1. cubic Au7Pd in Fm-3m, no. 225: DFT (r2SCAN) density 17.95 g/cm³, energy above competing phases 3 meV/atom, cohesive energy 3.55 eV/atom, states at Fermi level 0.28 per eV per atom
2. orthorhombic GaSi3Y3 in Cmcm, no. 63: DFT (r2SCAN) density 4.80 g/cm³, energy above competing phases 40 meV/atom, cohesive energy 4.96 eV/atom, states at Fermi level 0.46 per eV per atom
3. monoclinic S3Tl2 in C2/c, no. 15: DFT (r2SCAN) density 6.43 g/cm³, energy above competing phases 97 meV/atom, cohesive energy 2.77 eV/atom
4. Y2GaSi in P21/m: DFT (r2SCAN) density 5.02 g/cm³, energy above competing phases -16 meV/atom, cohesive energy 4.79 eV/atom, states at Fermi level 0.37 per eV per atom